[DFT-HSE06] wurtzite gallium(III) nitride in P63mc, Ca atom occupying a Ga lattice site: d_NN(Ca–N) at q = +1 = 2.22 angstrom, off-center distance of the Ca dopant, charge state +1 = 0.13 angstrom, d_NN(Ca–N) at q = 0 = 2.19 angstrom, off-center distance of the Ca dopant, charge state 0 = 0.14 angstrom, d_NN(Ca–N) at q = -1 = 2.18 angstrom, off-center distance of the Ca dopant, charge state -1 = 0.02 angstrom
[optB88-vdW//r2SCAN+rVV10] a-Ta2O5 with a surface OH coverage of 4.7 per nm², reaction O-H* + Ru(EtCp)2 → O-Ru(EtCp)* + EtCpH (Ru(EtCp)2 = bis(ethylcyclopentadienyl)ruthenium) at a full inhibitor layer of aniline (bound by aniline + OH* → C6H6N* + H2O; 3.9 per nm²), less one molecule per cell,, A = 1.27 nm² per cell (remark: not checked against measurements; from a constrained structure, not a true saddle; one patch of a glass that a learned potential made; the slab has a lower form): energy of the transition state with respect to the separated reactants = 0.07 eV, transition-state energy difference between the inhibited and uninhibited surfaces (inhibited − uninhibited, each at its best site) = 0.23 eV
[DFT-r2SCAN] V_O near the a-HfO2/a-InGaZn4O7 interface, 3.1 Å deep in the a-HfO2 layer measured from interface 2, bonded to 3 Hf and 1 Zn (remark: one site in one model; shallow levels aren't counted; a nearby site is lower; a lower state of another sort isn't counted; a lower structure may be missing): only stable charge state within the gap of amorphous InGaZn4O7 = 2 e
[r2SCAN on HSE06 geometries] monoclinic HfO2 in P21/c, Nb on Hf's site, charge -1, spin 1, about C1 symmetry, nucleus: Nb with 7 O at 2.11 to 2.28 Å, part of the defect and with the most spin (remark: transition-metal guests' couplings missed their lab check; the orbital term is left out, and may be large; in a test radical the isotropic part was over 25% off the all-electron value): axial part (A∥ − A_iso)/2 of the niobium-93 hyperfine tensor = 23.2 MHz
[r2SCAN+rVV10] In on B's site in free-standing monolayer h-BN (remark: such values missed their lab check): (0/−) acceptor level above the valence band = 2.45 eV, absolute (0/-1) transition level (vacuum level = 0) = -3.59 eV
[DD-RSH-CAM] zinc-blende gallium(III) antimonide in F-43m, Ta atom occupying a Ga lattice site (remark: a charge may not be stable; a further charge may be stable): most positive stable charge state = 0.00 e, lowest value of q among the stable charge states = -4 e
[r2SCAN+rVV10] wurtzite GaN with Gd on 8.33% of the cation sites, (0001) film at +1% biaxial strain, one quasi-random Ga44Gd4N48 cell, single domain (remark: this method missed its lab check): d33,f (clamped film, out-of-plane) = 3.74 pm/V
[vdW-DF2] octafluorocyclobutane adsorbed on bare Ir(111), not dissociated, surface concentration 0.98E14 cm-2 (remark: the same calculation in r2SCAN+rVV10 missed its lab check): energy of adsorption, negative when adsorption is favorable = -0.33 eV
[DFT-HSE06] •Ge≡Ge3 defect near the GeO2/Ge(001) interface, 1.4 Å on the germanium side of interface no. 2 (remark: one site in one model; one charge is only metastable; this method failed its lab check on Si and SiC): energy level above the valence band of germanium for a vertical change of charge state from +1 to 0 = 0.19 eV, reorganisation energy released in charge state 0 after vertical charge transition from +1 = 0.50 eV, ΔQ between the relaxed geometries of charge states +1 and 0 = 9.0 amu^½ Å
[DFT-r2SCAN] amorphous In-Zn-O with In:Zn = 1:5, O atom (bonded to 2 In and 2 Zn; 3.66 Å from the defect) at interstitial H (charge -1; as a hydroxyl; nearest metals Zn at 2.4 Å, Zn at 2.5 Å, In at 2.6 Å, Zn at 2.7 Å and In at 2.9 Å) (remark: not checked against measurements; a learned potential made the glass; it may ionize in a larger cell; metals trap two of the electrons, and in HSE06 such forms are almost never as stable as charge +1; without the cell's charged background, about 0.2 eV higher per unit of positive charge; with the core hole its sign may differ): initial-state O 1s core-level binding energy shift relative to the O average in the defect-free film = 0.31 eV, O 1s BE shift (initial state only, same atom, defective minus pristine) = -0.01 eV
[DFT-PBEsol] metallic rhodium in Fm-3m, step edge parallel to [011] between (100) terraces, vicinal (3 -1 1), 4.0 Å terraces, step height 1 ML, no reconstruction, Rh site with CN = 10 for r_cut = 3.20 Å: outward displacement from the bulk position normal to the vicinal surface = 0.04 angstrom, average relative bond-length change Δd/d_bulk = -0.3 %, centroid of the occupied d-projected DOS with respect to E_F = -2.74 eV
[scalar-relativistic r2SCAN] isolated He⁰–Al⁰ atom pair, lowest-energy spin-unrestricted solution found: ⟨S²⟩(R = 2 Å) = 0.77, ⟨S²⟩(R = 2.2 Å) = 0.76, ⟨S²⟩(R = 2.4 Å) = 0.76, ⟨S²⟩(R = 2.6 Å) = 0.76, ⟨S²⟩(R = 2.8 Å) = 0.76
[HSE06 on r2SCAN+rVV10 geometries] layered hexagonal GaN, held flat, with Hf substituted on 12.5% of cation sites and 4.17% of cation sites left vacant for charge compensation, fully relaxed Ga40Hf6N48 supercell, one special quasi-random structure (remark: this method missed its lab check): calculated band gap (counting any defect levels) = 2.73 eV
[DD-r2SCAN] diamond cubic elemental silicon in Fd-3m, substitutional Co, ground-state structure at each charge state q: (0/−) acceptor level above the valence band = 0.59 eV, pressure coefficient of the energy separation from the VBM up to the (0/-1) level = 6 meV/GPa, d[E_C − ε(0/-1)]/dP = -23 meV/GPa; vs measured: Si (Fd-3m): defect level above the valence band = 0.39 eV (for Co, acceptor)
[HISS] V_N near the Al2O3/GaN(0001) interface, GaN side of interface 2, the N-face (000-1) of GaN facing Al2O3, 6.2 Å in, 4 Ga neighbours (remark: one site in one model; the same calculation in HSE06 missed its lab check): U_eff (q = +2) = -0.05 eV, U_eff (q = +1) = 2.76 eV, U_eff (q = 0) = 0.08 eV
[ωB97M-V//ωB97X-D3(BJ)] gas-phase dissociative ionization e⁻ + In(NMe2) → In⁺ + NMe2 + 2 e⁻ (remark: not checked against measurements): thermochemical onset at 0 K = 8.18 eV
[DFT (LDA)] MoS2/WS2/MoS2 sandwich structure in the AbA/BcB/CaC configuration (bottom/middle/top), stacking listed bottom to top, anions in uppercase, layers strained to a common in-plane lattice constant (remark: not checked against measurements; the LDA lacks long-range dispersion): binding energy per pair of adjacent layers = 12.33 meV/Å²
[r2SCAN-D4/SMD//B3LYP-D4] splitting of the Si–O linkage of Si(NH2)(OH)2-OSiH3 (a molecular model of silicon oxynitride) by HF acting with the H3O⁺ cation in aqueous media, microsolvated by 3 additional H2O, c(preassociated etchant) = 1 mol/L, associative path (remark: this method missed its lab check): Gibbs free energy of association of the separated reactants into the reactant complex at 25 °C = -25.3 kJ/mol, Gibbs free energy change at 25 °C from the separated reactants to transition state 1 (Si-F bond-forming step) = -7.8 kJ/mol, ΔG(INT) vs. separated reactants (adduct, 25 °C) = -57.8 kJ/mol, G_rel of transition state 2 (H transfer and Si–O bond rupture, 25 °C, zero at the isolated reactants) = -7.1 kJ/mol, G(product complex) − G(separated reactants) at 25 °C = -35.6 kJ/mol
[PBEsol on rescaled r2SCAN geometries] PtAl in P213 (remark: not checked against measurements): area-normalized bulk ballistic conductance G_bal/A along [010] at 300 K = 0.209 ×10¹⁵ S/m²
[rev-vdW-DF2] C on Se's site beside a vacancy of Se in the same plane in free-standing monolayer 2H-WSe2 (remark: not checked against measurements): formation energy when neutral (from graphite and solid Se) = 5.61 eV
[B3LYP-D4/C-PCM] the third transition state in the aqueous cleavage of the Si-N bond of Si(NHSiH3)(NH2)2-NH2 (a cluster model of silicon nitride) by acid hydrolysis with H3O⁺, 3 further explicit waters, etchant at 1 mol/L, associative path; at this point: 2 H transfers: distance between the central Si and the leaving N = 2.062 angstrom, modulus of the imaginary frequency ω_i = 733 cm⁻¹
[PBEsol on r2SCAN geometries] AlN in P63mc, Ga on Al's site at the I2 stacking fault on (0001), charge 0 (remark: not checked against measurements): segregation energy at the site closest to the fault plane (negative = bound) = -0.073 eV
[transition-state theory on ωB97M-V//r2SCAN+rVV10] a-SiO2 with a surface OH coverage of 4.1 per nm², reaction MoOF4 → MoOF3* + F* at a full inhibitor layer of (dimethylamino)trimethylsilane (bound by SiMe3(NMe2) + H* → SiC3H9* + C2H7N; 2.8 per nm²), 1.45 nm² supercell, gas pressure 10 Pa (remark: not checked against measurements; a product has no bond to the surface, and might desorb; an unconfirmed saddle; one patch of a glass that a learned potential made; the product can fall back, so it assumes a further step that takes 1 s; the slab has a lower form; with estimated vibrations): log10(r_net / s⁻¹) per site at 250 °C, competing reactions neglected = -7.6, log10(r_net / s⁻¹) per site at 400 °C, competing reactions neglected = -8.9, log10(r_net / s⁻¹) per site at 550 °C, competing reactions neglected = -9.8
[r2SCAN+rVV10] calcium-doped wurtzite ZnO (4.17% of cation sites), fully relaxed Zn46Ca2O48 supercell, one special quasi-random structure (remark: not checked against measurements): a lattice parameter = 3.247 angstrom, lattice constant c = 5.208 angstrom